First-principles data

rev-vdW-DF2 predicts that substitutional O on the C site (site 1 of 8) in C8 Hf2 Nb3 Ta3 [Cm] (x_O = 12.5%) has a DOS within ~0.4 eV of EF of 0.299 states/eV per atom. LDA predicts that Al1 Ni3 [Fm-3m] has a DOS within ~0.4 eV of EF of 0.918 states/eV per atom.